ReTc in P-6m2 by DFT (r2SCAN) → C_abs/V of a small sphere in water (400–700 nm) 8.3 μm²/μm³, C_abs/V of a small sphere in water (700–1350 nm) 3.7 μm²/μm³